shandite Co3Sn2S2 (-1.5% (10-10) biaxial strain, out-of-plane dimension fixed) was studied in PET-OMat-S (machine-learned potential), where its energy relative to the unstrained structure equals 5.690 meV/atom and its average in-plane stress (tensile positive) equals -4.029 GPa.
GaB4P5 in R3m, no. 160 (biaxially strained by -1% in the (0001) plane) was studied in PET-OMat-S (machine-learned potential), where its energy relative to the unstrained structure equals 2.208 meV/atom and its average in-plane stress (tensile positive) equals -2.749 GPa.
hexagonal diamond silicon (biaxially strained by -3.6% in the (11-20) plane) was studied in SCC-DFTB (tight binding), where its energy relative to the unstrained structure equals 36.14 meV/atom and its average in-plane stress (tensile positive) equals -8.101 GPa.
ordered Zr0.5Ti0.5Ir3 in Fm-3m, no. 225 (-0.8% [001] uniaxial strain) was studied in PET-MAD-S 1.6 (machine-learned potential), where its energy relative to the unstrained structure equals 0.967 meV/atom and its axial stress under uniaxial loading (tensile positive) equals -2.490 GPa.
ordered In0.4Ga0.6As in Imm2, no. 44 (+3% (001) biaxial strain, out-of-plane dimension fixed) was studied in DFT-r2SCAN, where its energy relative to the unstrained structure equals 18.89 meV/atom and its average in-plane stress (tensile positive) equals 3.848 GPa.
L12 PdCu3 in Pm-3m (-1.5% uniaxial strain along [110]) was studied in DFT-PBEsol, where its energy relative to the unstrained structure equals 1.710 meV/atom and its axial stress under uniaxial loading (tensile positive) equals -2.950 GPa.
MnCu4Hg5 in P4/mmm (-1.2% biaxial strain in the (001) plane) was studied in MACE-MPA-0 (machine-learned potential), where its energy relative to the unstrained structure equals 0.114 meV/atom and its average in-plane stress (tensile positive) equals -0.049 GPa.
Within PET-OMat-S (machine-learned potential), Y2FeC2 in C2/m, no. 12 (biaxially strained by +1.5% in the (001) plane) is found to have an energy relative to the unstrained structure of 5.176 meV/atom and an average in-plane stress (tensile positive) of 3.387 GPa.